ScCoPdAl (F$\bar{4}$3m), (110) surface, 8.7 Å film by r²SCAN => net magnetization 0.25 μ_B/atom
HfNbMn$_2$ (P4/mmm) by PBEsol+SOC => net magnetization 0.11 μ_B/atom
BaLu$_2$NiO$_5$ (Immm) by v2-sregTM => net magnetization 0.22 μ_B/atom
Cr$_2$InCl$_6$ (P$\bar{3}$1m), (11$\bar{2}$0) surface, 9.3 Å film by GGA-PBEsol => net magnetization 0.78 μ_B/atom
NaFeP (P4/nmm), (101) surface, 9.8 Å film by HSE06 => net magnetization 0.98 μ_B/atom
Mn$_4$Fe$_3$CoAl$_4$ (I4mm) by r²SCAN (remark: doubtful: the cell isn't fully relaxed) => net magnetization 1.85 μ_B/atom
MoMn$_2$Ga (P4/mmm), (110) surface, 4.2 Å film by TM (remark: doubtful) => net magnetization 1.23 μ_B/atom
Fe$_2$IrAl$_3$ (P4/mmm), (110) surface, 4.1 Å film by mBEEF => net magnetization 0.78 μ_B/atom
inverse Heusler Mn$_2$CoGe, (110) surface, 8.0 Å film by r²SCAN (remark: doubtful: the run may have ended in a false, metastable or unconverged electronic or spin state) => net magnetization 2.05 μ_B/atom
L10 CoNi (P4/mmm), (110) surface, 5.1 Å film by GGA-PBEsol => net magnetization 1.26 μ_B/atom
Mn4RhCo3 (I4/mmm), (100) surface, 10.1 Å film by HSE06 => net magnetization 2.68 μ_B/atom
UV$_2$O$_6$ (C2/m) by HSE06 => net magnetization 0.44 μ_B/atom
CrIrGa$_2$ (Fm$\bar{3}$m), (110) surface, 8.5 Å film by r²SCAN => net magnetization 0.87 μ_B/atom
Pd$_4$Ni (I4/m) by r²SCAN => net magnetization 0.49 μ_B/atom
iron monoaluminide (Imma), (001) surface, 16.3 Å film by HSE06 (remark: doubtful: the cells may be in different spin or electronic states, so their differences needn't come from the stated change) => net magnetization 1.24 μ_B/atom
TaMn$_4$Al$_3$ (P4/mmm), (110) surface, 6.3 Å film by r²SCAN+rVV10 => net magnetization 1.53 μ_B/atom
TiCuAgF$_8$ (P3m1) by BLYP => net magnetization 0.06 μ_B/atom
SrMnSb$_2$ (P4/nmm), (100) surface, 6.5 Å film by BLYP (remark: not the ground state) => net magnetization 0.55 μ_B/atom
beta-Co2As2O7 (C2/m), (110) surface, 5.0 Å film by HSE06 => net magnetization 0.55 μ_B/atom
V$_2$MnPd$_8$, (100)-oriented slab, about 13 Å thick (on the ordered crystal's own axes), with Au for the outermost Pd by HSE12s => net magnetization 0.91 μ_B/atom
Fe3Co2 (P4/mmm) by r²SCAN+rVV10 => net magnetization 2.43 μ_B/atom
Hf$_2$TiIrO$_8$, (010)-oriented slab, about 10 Å thick ({110} on the underlying tetragonal axes), with S for the outermost O by r²SCAN => net magnetization 0.08 μ_B/atom
L10 FeNi, (110) surface, 8.7 Å film by GGA-PBEsol => net magnetization 1.68 μ_B/atom
HfMnIr2 (Fm-3m), (110) surface, 4.4 Å film by v2-sregTM => net magnetization 1.09 μ_B/atom